O interstitial in amorphous InGaZnO4, at a site where it rests at charge 0 as a peroxide ion, with O bonded to Ga at 1.94 Å, In at 2.21 Å, and O bonded to In at 2.10 Å, Zn at 2.17 Å | DD-PBE0 (remark: a learned potential made the glass; not checked against measurements, and a related check on crystals missed; one site in one model) | transition level below conduction band (0/-2): 1.66 eV | transition level above valence band (0/-2): 1.67 eV